Q: What does r2SCAN give for an O atom (bonded to 3 Ga; 3.67 Å from the defect) at an O vacancy (charge +2; the missing O was bonded to 3 Ga; nearest metals Ga at 2.0 Å, Ga at 2.0 Å, Ga at 2.3 Å, Ga at 2.8 Å and Ga at 3.0 Å) in amorphous In-Ga oxide (In:Ga = 1:5) (remark: not checked against measurements; a learned potential made the glass; without the cell's charged background, about 0.2 eV higher per unit of positive charge; with the core hole its sign may differ)?
A: The O 1s BE shift (initial state only) vs. mean O BE of the defect-free film is -0.32 eV and the O 1s BE shift (initial state only, same atom, defective minus pristine) is 0.23 eV.

Q: What does r2SCAN give for an O atom (bonded to 3 Ga; 3.48 Å from the defect) at interstitial H (charge -1; as a hydroxyl; nearest metals Ga at 2.4 Å, Ga at 2.5 Å, In at 2.5 Å, Ga at 3.3 Å and Ga at 3.5 Å) in amorphous phase of In-Ga-Zn-O with 1:4:1 cation stoichiometry (remark: not checked against measurements; a learned potential made the glass; the structure isn't a minimum in HSE06; metals trap two of the electrons, and in HSE06 such forms are almost never as stable as charge +1; includes a lasting rearrangement of the glass; without the cell's charged background, about 0.2 eV higher per unit of positive charge; with the core hole its sign may differ)?
A: The O 1s BE shift (initial state only) vs. mean O BE of the defect-free film is 0.35 eV and the O 1s BE shift (initial state only, same atom, defective minus pristine) is 0.29 eV.

Task: estimate the r2SCAN result for an O atom (bonded to 1 Ga and 3 Zn; 2.43 Å from the defect) at an O vacancy holding one H (charge -1; as H on metal; the missing O was bonded to 1 Ga and 3 Zn; nearest metals Zn at 1.8 Å, Zn at 1.9 Å, Ga at 2.3 Å, Zn at 2.4 Å and Zn at 3.3 Å) in non-crystalline Ga-Zn oxide of metal composition Ga:Zn = 1:2 (remark: not checked against measurements; a learned potential made the glass; metals trap two of the electrons, and in HSE06 such forms are almost never as stable as charge +1; includes a lasting rearrangement of the glass; without the cell's charged background, about 0.2 eV higher per unit of positive charge; with the core hole its sign may differ).
Answer: O 1s BE shift (initial state only) vs. mean O BE of the defect-free film -0.07 eV and O 1s BE shift (initial state only, same atom, defective minus pristine) 0.14 eV

Task: estimate the r2SCAN result for an O atom (bonded to 1 In, 1 Ga and 2 Zn; 3.92 Å from the defect) at an O vacancy with one H 4.3 Å away (charge +1; as H on metal; the missing O was bonded to 3 Ga and 1 Zn; the metals nearest to the vacant site are Ga at 2.1 Å, Zn at 2.2 Å, Ga at 2.4 Å, Ga at 2.5 Å and Ga at 3.1 Å) in low-density amorphous structure of InGaZnO₄ at 5.53 grams per cubic centimetre (remark: not checked against measurements; a learned potential made the glass; the structure isn't a minimum in HSE06; without the cell's charged background, about 0.2 eV higher per unit of positive charge; with the core hole its sign may differ).
Answer: O 1s BE shift (initial state only) vs. mean O BE of the defect-free film 0.48 eV and O 1s BE shift (initial state only, same atom, defective minus pristine) 0.40 eV

Task: estimate the r2SCAN result for an O atom (bonded to 3 In; 3.62 Å from the defect) at an O vacancy (charge +2; the missing O was bonded to 2 In and 1 Ga; nearest metals Ga at 2.1 Å, In at 2.3 Å, In at 2.4 Å, In at 3.4 Å and In at 3.6 Å) in non-crystalline In-Ga oxide of metal composition In:Ga = 2:1 (remark: not checked against measurements; a learned potential made the glass; without the cell's charged background, about 0.2 eV higher per unit of positive charge; with the core hole its sign may differ).
Answer: O 1s BE shift (initial state only) vs. mean O BE of the defect-free film -0.45 eV and O 1s BE shift (initial state only, same atom, defective minus pristine) 0.19 eV

Task: estimate the r2SCAN result for an O atom (bonded to 4 Ga; 3.14 Å from the defect) at an O vacancy (charge 0; the missing O was bonded to 3 Ga; nearest metals Ga at 1.5 Å, Ga at 1.7 Å, Ga at 2.9 Å, Ga at 3.0 Å and Zn at 3.5 Å) in non-crystalline Ga-Zn oxide of metal composition Ga:Zn = 5:1 (remark: not checked against measurements; a learned potential made the glass; with the core hole its sign may differ).
Answer: O 1s BE shift (initial state only) vs. mean O BE of the defect-free film 0.06 eV and O 1s BE shift (initial state only, same atom, defective minus pristine) -0.22 eV

Q: What does r2SCAN give for an O atom (bonded to 2 In and 1 Ga; 2.97 Å from the defect) at an O vacancy (charge 0; the missing O was bonded to 1 In and 2 Ga; nearest metals In at 1.6 Å, Ga at 1.7 Å, Ga at 2.2 Å, Zn at 3.4 Å and Zn at 3.5 Å) in amorphous phase of In-Ga-Zn-O with 2:1:1 cation stoichiometry (remark: not checked against measurements; a learned potential made the glass; with the core hole its sign may differ)?
A: The O 1s BE shift (initial state only) vs. mean O BE of the defect-free film is -0.45 eV and the O 1s BE shift (initial state only, same atom, defective minus pristine) is -0.33 eV.

Q: What does r2SCAN give for an O atom (bonded to 3 In and 1 Zn; 3.74 Å from the defect) at an O vacancy (charge 0; the missing O was bonded to 1 In and 3 Zn; nearest metals Zn at 1.5 Å, In at 1.9 Å, Zn at 2.3 Å, Zn at 2.5 Å and Zn at 3.7 Å) in amorphous In-Ga-Zn oxide (In:Ga:Zn = 2:1:2) (remark: not checked against measurements; a learned potential made the glass; with the core hole its sign may differ)?
A: The O 1s BE shift (initial state only) vs. mean O BE of the defect-free film is -0.12 eV and the O 1s BE shift (initial state only, same atom, defective minus pristine) is -0.26 eV.

Task: estimate the r2SCAN result for an O atom (bonded to 4 In; 2.54 Å from the defect) at an O vacancy (charge 0; the missing O was bonded to 3 In and 1 Ga; nearest metals Ga at 1.6 Å, In at 2.1 Å, In at 2.3 Å, In at 2.6 Å and In at 3.2 Å) in non-crystalline In-Ga oxide of metal composition In:Ga = 1:1 (remark: not checked against measurements; a learned potential made the glass; with the core hole its sign may differ).
Answer: O 1s BE shift (initial state only) vs. mean O BE of the defect-free film 0.32 eV and O 1s BE shift (initial state only, same atom, defective minus pristine) 0.15 eV

Task: estimate the r2SCAN result for an O atom (bonded to 3 In and 1 Zn; 1.63 Å from the defect) at an O vacancy holding two H (charge 0; as two H on metals; the missing O was bonded to 3 In; nearest metals In at 1.8 Å, In at 2.2 Å, In at 2.3 Å, In at 3.1 Å and In at 3.3 Å) in amorphous In-Zn oxide (In:Zn = 5:1) (remark: not checked against measurements; a learned potential made the glass; includes a lasting rearrangement of the glass; with the core hole its sign may differ).
Answer: O 1s BE shift (initial state only) vs. mean O BE of the defect-free film 0.66 eV and O 1s BE shift (initial state only, same atom, defective minus pristine) 0.22 eV

Task: estimate the r2SCAN result for an O atom (bonded to 4 In; 2.99 Å from the defect) at an O vacancy (charge +2; the missing O was bonded to 3 In; nearest metals In at 2.4 Å, In at 2.5 Å, In at 3.0 Å, Zn at 3.1 Å and In at 3.2 Å) in amorphous phase of In-Ga-Zn-O with 3:1:1 cation stoichiometry (remark: not checked against measurements; a learned potential made the glass; without the cell's charged background, about 0.2 eV higher per unit of positive charge; with the core hole its sign may differ).
Answer: O 1s BE shift (initial state only) vs. mean O BE of the defect-free film 0.52 eV and O 1s BE shift (initial state only, same atom, defective minus pristine) 0.23 eV

Task: estimate the r2SCAN result for an O atom (bonded to 1 In and 2 Ga; 3.84 Å from the defect) at an O vacancy holding one H (charge +1; as H on metal; the missing O was bonded to 2 Ga; nearest metals Ga at 1.8 Å, Ga at 2.0 Å, Ga at 2.7 Å, In at 3.3 Å and In at 3.6 Å) in non-crystalline In-Ga oxide of metal composition In:Ga = 1:2 (remark: not checked against measurements; a learned potential made the glass; without the cell's charged background, about 0.2 eV higher per unit of positive charge; with the core hole its sign may differ).
Answer: O 1s BE shift (initial state only) vs. mean O BE of the defect-free film -0.16 eV and O 1s BE shift (initial state only, same atom, defective minus pristine) 0.05 eV

Task: estimate the r2SCAN result for an O atom (bonded to 2 In, 1 Ga and 1 Zn; 2.93 Å from the defect) at interstitial H (charge -1; as a hydroxyl; nearest metals Ga at 2.3 Å, Ga at 2.3 Å, Ga at 2.7 Å, In at 2.8 Å and In at 2.9 Å) in amorphous In-Ga-Zn oxide (In:Ga:Zn = 2:3:1) (remark: not checked against measurements; a learned potential made the glass; metals trap two of the electrons, and in HSE06 such forms are almost never as stable as charge +1; without the cell's charged background, about 0.2 eV higher per unit of positive charge; with the core hole its sign may differ).
Answer: O 1s BE shift (initial state only) vs. mean O BE of the defect-free film 0.57 eV and O 1s BE shift (initial state only, same atom, defective minus pristine) -0.25 eV

Task: estimate the r2SCAN result for an O atom (bonded to 3 Ga; 2.75 Å from the defect) at an O vacancy holding one H (charge -1; as H on metal; the missing O was bonded to 2 Ga and 1 Zn; nearest metals Ga at 1.7 Å, Ga at 2.0 Å, Zn at 2.2 Å, Ga at 3.6 Å and Ga at 3.6 Å) in non-crystalline Ga-Zn oxide of metal composition Ga:Zn = 1:1 (remark: not checked against measurements; a learned potential made the glass; metals trap two of the electrons; without the cell's charged background, about 0.2 eV higher per unit of positive charge; with the core hole its sign may differ).
Answer: O 1s BE shift (initial state only) vs. mean O BE of the defect-free film 0.63 eV and O 1s BE shift (initial state only, same atom, defective minus pristine) -0.12 eV

Task: estimate the r2SCAN result for an O atom (bonded to 2 Ga and 1 Zn; 3.97 Å from the defect) at an O vacancy (charge 0; the missing O was bonded to 3 Ga; nearest metals Ga at 1.4 Å, Ga at 1.5 Å, Ga at 2.8 Å, Ga at 3.4 Å and Ga at 3.6 Å) in non-crystalline Ga-Zn oxide of metal composition Ga:Zn = 2:1 (remark: not checked against measurements; a learned potential made the glass; includes a lasting rearrangement of the glass; with the core hole its sign may differ).
Answer: O 1s BE shift (initial state only) vs. mean O BE of the defect-free film -0.36 eV and O 1s BE shift (initial state only, same atom, defective minus pristine) -0.15 eV

Q: What does r2SCAN give for an O atom (bonded to 3 In and 1 Zn; 3.75 Å from the defect) at interstitial H (charge +1; as a hydroxyl; nearest metals In at 2.6 Å, In at 2.7 Å, In at 2.7 Å, Zn at 2.9 Å and Ga at 2.9 Å) in amorphous phase of In-Ga-Zn-O with 5:1:6 cation stoichiometry (remark: not checked against measurements; a learned potential made the glass; includes a lasting rearrangement of the glass; without the cell's charged background, about 0.2 eV higher per unit of positive charge; with the core hole its sign may differ)?
A: The O 1s BE shift (initial state only) vs. mean O BE of the defect-free film is -0.18 eV and the O 1s BE shift (initial state only, same atom, defective minus pristine) is 0.14 eV.

Task: estimate the r2SCAN result for an O atom (neighbours Ga at 1.92 Å (which has 3 O), In at 2.10 Å (6 O), In at 2.12 Å (6 O); 3.14 Å from the defect) at an O vacancy with one H 3.3 Å away (charge -1; as H on metal; the missing O was bonded to 2 Ga and 1 Zn; the metals nearest to the vacant site are Ga at 1.6 Å, In at 2.0 Å, Ga at 2.2 Å, Zn at 3.3 Å and In at 3.7 Å) in amorphous phase of In-Ga-Zn-O with 10:1:1 cation stoichiometry (remark: not checked against measurements; a learned potential made the glass; it may ionize in a larger cell; metals trap two of the electrons, and in HSE06 such forms are almost never as stable as charge +1; includes a lasting rearrangement of the glass; without the cell's charged background, about 0.2 eV higher per unit of positive charge; with the core hole its sign may differ).
Answer: O 1s BE shift (initial state only) vs. mean O BE of the defect-free film -0.22 eV and O 1s BE shift (initial state only, same atom, defective minus pristine) -0.60 eV

Task: estimate the r2SCAN result for an O atom (bonded to 1 In, 1 Ga and 1 Zn; 3.64 Å from the defect) at an O vacancy (charge +2; the missing O was bonded to 2 In and 1 Ga; nearest metals In at 2.2 Å, Ga at 2.8 Å, In at 3.0 Å, Zn at 3.2 Å and Ga at 3.3 Å) in amorphous In-Ga-Zn oxide (In:Ga:Zn = 1:3:2) (remark: not checked against measurements; a learned potential made the glass; without the cell's charged background, about 0.2 eV higher per unit of positive charge; with the core hole its sign may differ).
Answer: O 1s BE shift (initial state only) vs. mean O BE of the defect-free film -0.51 eV and O 1s BE shift (initial state only, same atom, defective minus pristine) 0.06 eV

Q: What does r2SCAN give for an O atom (bonded to 3 In and 1 Zn; 2.56 Å from the defect) at an O vacancy (charge 0; the missing O was bonded to 1 In, 1 Ga and 2 Zn; nearest metals Ga at 1.5 Å, Zn at 1.7 Å, Zn at 2.1 Å, In at 2.4 Å and Zn at 3.4 Å) in amorphous phase of In-Ga-Zn-O with 4:2:3 cation stoichiometry (remark: not checked against measurements; a learned potential made the glass; with the core hole its sign may differ)?
A: The O 1s BE shift (initial state only) vs. mean O BE of the defect-free film is 0.67 eV and the O 1s BE shift (initial state only, same atom, defective minus pristine) is 0.16 eV.

Q: What does r2SCAN give for an O atom (bonded to 3 Ga; 3.63 Å from the defect) at interstitial H (charge -1; as a hydroxyl; nearest metals Ga at 2.4 Å, Ga at 2.6 Å, Ga at 2.8 Å, Ga at 2.8 Å and Ga at 2.9 Å) in amorphous Ga2O3 (remark: not checked against measurements; a learned potential made the glass; metals trap two of the electrons; without the cell's charged background, about 0.2 eV higher per unit of positive charge; with the core hole its sign may differ)?
A: The O 1s BE shift (initial state only) vs. mean O BE of the defect-free film is 0.12 eV and the O 1s BE shift (initial state only, same atom, defective minus pristine) is 0.09 eV.

Task: estimate the r2SCAN result for an O atom (bonded to 1 In and 2 Zn; to 1 In and 3 Zn without the defect; 3.05 Å from the defect) at an O vacancy holding one H (charge +1; as H on metal; the missing O was bonded to 2 In and 2 Zn; nearest metals Zn at 2.0 Å, In at 2.3 Å, In at 2.3 Å, Zn at 3.0 Å and Zn at 3.1 Å) in amorphous phase of In-Ga-Zn-O with 2:1:3 cation stoichiometry (remark: not checked against measurements; a learned potential made the glass; without the cell's charged background, about 0.2 eV higher per unit of positive charge; with the core hole its sign may differ).
Answer: O 1s BE shift (initial state only) vs. mean O BE of the defect-free film -0.24 eV and O 1s BE shift (initial state only, same atom, defective minus pristine) -0.10 eV

Q: What does r2SCAN give for an O atom (bonded to 4 Zn; 2.92 Å from the defect) at interstitial H (charge -1; as H on metal; nearest metals Zn at 1.7 Å, Zn at 2.0 Å, Zn at 2.4 Å, Zn at 2.5 Å and Zn at 2.9 Å) in non-crystalline Ga-Zn oxide of metal composition Ga:Zn = 1:5 (remark: not checked against measurements; a learned potential made the glass; usually not the lowest form at this charge; without the cell's charged background, about 0.2 eV higher per unit of positive charge; with the core hole its sign may differ)?
A: The O 1s BE shift (initial state only) vs. mean O BE of the defect-free film is -0.22 eV and the O 1s BE shift (initial state only, same atom, defective minus pristine) is -0.10 eV.

Q: What does r2SCAN give for an O atom (bonded to 1 In and 3 Zn; 3.14 Å from the defect) at an O vacancy holding two H (charge 0; as two H on metals; the missing O was bonded to 4 Zn; nearest metals Zn at 1.9 Å, Zn at 1.9 Å, Zn at 2.3 Å, Zn at 2.4 Å and Zn at 3.1 Å) in amorphous In-Zn oxide (In:Zn = 1:5) (remark: not checked against measurements; a learned potential made the glass; with the core hole its sign may differ)?
A: The O 1s BE shift (initial state only) vs. mean O BE of the defect-free film is 0.13 eV and the O 1s BE shift (initial state only, same atom, defective minus pristine) is -0.08 eV.

Task: estimate the r2SCAN result for an O atom (bonded to 1 In, 1 Ga and 1 Zn; 3.83 Å from the defect) at an O vacancy holding one H (charge +1; as H on metal; the missing O was bonded to 1 Ga and 3 Zn; nearest metals Ga at 1.8 Å, Zn at 2.1 Å, Zn at 2.4 Å, Zn at 2.5 Å and In at 3.2 Å) in amorphous phase of In-Ga-Zn-O with 3:2:1 cation stoichiometry (remark: not checked against measurements; a learned potential made the glass; without the cell's charged background, about 0.2 eV higher per unit of positive charge; with the core hole its sign may differ).
Answer: O 1s BE shift (initial state only) vs. mean O BE of the defect-free film 0.29 eV and O 1s BE shift (initial state only, same atom, defective minus pristine) -0.11 eV